{"compound": "am-InGaZnO₄", "system": "O atom (bonded to 3 Ga; 3.33 Å from the defect) at an O vacancy (charge +2; the missing O was bonded to 2 In and 1 Zn; nearest metals Zn at 2.0 Å, In at 2.1 Å, In at 2.3 Å, Zn at 2.7 Å and Zn at 3.1 Å)", "method": "DFT (r2SCAN)", "remark": "not checked against measurements; a learned potential made the glass; without the cell's charged background, about 0.2 eV higher per unit of positive charge; with the core hole its sign may differ", "O 1s binding energy shift in the initial-state approximation, relative to the O mean in the pristine film [eV]": 0.05, "change in the atom's initial-state O 1s binding energy on introducing the defect [eV]": -0.40}